{"compound": "Mn3Ni2Cd3O8", "space_group": "C222", "method": "r²SCAN+U", "remark": "the magnetic order is undecided", "net magnetic moment μ [Bohr magnetons per atom]": 0.3}